Calculated properties

- monoclinic RuNb$_{2}$O$_{6}$ (space group P2$_{1}$): r2SCAN ρ$_{calc}$ 6.37 g/cm3, E$_{compound}$ − E$_{competing}$ phases 26 meV atom⁻¹, crystal binding energy relative to isolated atoms 6.44 eV per atom
- tetragonal Ag$_{2}$CuPO$_{4}$ (space group P4/nmm): r2SCAN+rVV10 ρ$_{calc}$ 5.66 g/cm3, E$_{compound}$ − E$_{competing}$ phases 186 meV atom⁻¹, crystal binding energy relative to isolated atoms 4.33 eV per atom, DOS(E$_{F}$) 0.18 per eV per atom
- CaCuSeF (space group P4/nmm): r2SCAN ρ$_{calc}$ 5.13 g/cm3, E$_{compound}$ − E$_{competing}$ phases 11 meV atom⁻¹, crystal binding energy relative to isolated atoms 4.57 eV per atom
- orthorhombic MgGa$_{2}$SnO$_{6}$ (space group Pna2$_{1}$): r2SCAN ρ$_{calc}$ 5.76 g/cm3, crystal binding energy relative to isolated atoms 4.96 eV per atom
- triclinic Mo$_{5}$NiP$_{2}$ (space group P1), NSP calculation: r2SCAN+rVV10 ρ$_{calc}$ 9.03 g/cm3, crystal binding energy relative to isolated atoms 5.63 eV per atom, DOS(E$_{F}$) 0.564 per eV per atom
- triclinic In$_{4}$C (space group P-1): r2SCAN ρ$_{calc}$ 6.73 g/cm3, crystal binding energy relative to isolated atoms 3.43 eV per atom, DOS(E$_{F}$) 0.36 per eV per atom
- hexagonal Hf$_{7}$B$_{2}$ (space group P-6m2), NSP calculation: r2SCAN ρ$_{calc}$ 12.87 g/cm3, crystal binding energy relative to isolated atoms 6.66 eV per atom, DOS(E$_{F}$) 0.493 per eV per atom
- tetragonal W$_{7}$Ge$_{3}$ (space group P4/nmm): r2SCAN ρ$_{calc}$ 16.15 g/cm3, E$_{compound}$ − E$_{competing}$ phases 68 meV atom⁻¹, crystal binding energy relative to isolated atoms 6.67 eV per atom, DOS(E$_{F}$) 0.21 per eV per atom
- TbInZrS5 (space group C2/m): r2SCAN+rVV10 ρ$_{calc}$ 4.96 g/cm3, E$_{compound}$ − E$_{competing}$ phases 55 meV atom⁻¹
- tetragonal LiFeO$_{2}$ (space group P4$_{1}$2$_{1}$2): r2SCAN+U ρ$_{calc}$ 3.42 g/cm3; vs expt.: LiFeO2 (cubic, Fm-3m): density = 4.368 g/cm³ (single crystal)
- orthorhombic Mg$_{4}$BAsSe$_{4}$ (space group Pca2$_{1}$): r2SCAN+rVV10 ρ$_{calc}$ 4.28 g/cm3, E$_{compound}$ − E$_{competing}$ phases 82 meV atom⁻¹, crystal binding energy relative to isolated atoms 3.86 eV per atom
- cubic Mg$_{2}$PdPt (space group Fm-3m): r2SCAN ρ$_{calc}$ 9.35 g/cm3, E$_{compound}$ − E$_{competing}$ phases 6 meV atom⁻¹, crystal binding energy relative to isolated atoms 4.12 eV per atom, DOS(E$_{F}$) 0.33 per eV per atom